Calculated properties

Ga2O4Sr (space group Pnma, No. 62)
functional: DFT-r2SCAN
E_form: -2.36 eV per atom

CuSiZr (space group Pnma, No. 62)
functional: DFT-r2SCAN
spectral width of the hyperbolic region: 0.00 eV
chroma C*: 3
L* value: 75
a*: 0.00
CIELAB yellow-blue coordinate b*: 3
lowest of the three principal plasma energies: 2.72 eV

CaHfRu6B4 (space group Pmmm)
functional: r²SCAN, from the optical spectrum
plasma frequency of the conduction electrons: 4.05 eV

C3Ca3CoN3 (space group P63/m, No. 176)
functional: DFT-HSE06
calculated bandgap energy: 1.68 eV